Calculated properties

crystal & symmetry & method & result \\
\hline
LaPdAu & Cmcm & DFT (r2SCAN) & interband ε2 (0.5 eV) 37; interband ε2 (0.75 eV) 36; interband ε2 (1 eV) 29; interband ε2 (1.25 eV) 23; interband ε2 (1.5 eV) 17; interband ε2 (2 eV) 14 \\
Nb14MoPt & P4/mmm & DFT (r2SCAN) & interband ε2 (3 eV) 17; interband ε2 (5 eV) 17 \\
ScHf2Al2 & P4/mbm & DFT (r2SCAN) & interband ε2 (0.5 eV) 45; interband ε2 (0.75 eV) 29; interband ε2 (1 eV) 25; interband ε2 (1.25 eV) 26; interband ε2 (1.5 eV) 19; interband ε2 (2 eV) 12 \\
Hf4IrAu & P4/mmm & DFT (r2SCAN) & interband ε2 (0.5 eV) 44; interband ε2 (0.75 eV) 47; interband ε2 (1 eV) 37; interband ε2 (1.25 eV) 25; interband ε2 (1.5 eV) 27; interband ε2 (2 eV) 20 \\